Simulation summary

Pd3Ag2Au in P21/m by r²SCAN → mean Bader atomic volume of palladium 16.0 Å3, mean Bader atomic volume of silver 15.2 Å3, mean Bader atomic volume of gold 18.1 Å3
tetragonal Mg-Cu-Au compound MgCuAu6 in P4/mmm by r²SCAN → bare conduction-electron plasma energy E_p 7.48 eV, lowest principal unscreened plasma frequency 7.20 eV, −Re(ε)/Im(ε) at a wavelength of 633 nm 2.9, solar absorptance α_s (opaque) 22 %, fraction of daylight transmitted by a 10-nm-thick film 53 %, width of the energy range where the principal components of Re ε differ in sign 0.00 eV
La2Cu4Al3Sn in P-4m2 by r²SCAN → electronic DOS at the Fermi energy 0.55 per eV per atom
monoclinic V-Cr-Ga compound V6Cr2Ga in C2/m by r²SCAN (remark: metallic, and in good metals electrons carry most of the heat) → Pugh's ductility index (B/G) 1.89, speed of longitudinal sound waves 5.58 km s⁻¹, transverse acoustic velocity 3.11 km s⁻¹, mean sound speed 3.47 km s⁻¹, Debye temperature 435 K, theoretical minimum κ_L 1.2 W/m-K